Computed values

Q: What does RPBE//rev-vdW-DF2 give for H2O* + I* -> HI* + OH* on Rh (111)?
A: The activation barrier with respect to the separately adsorbed reactants is 2.09 eV.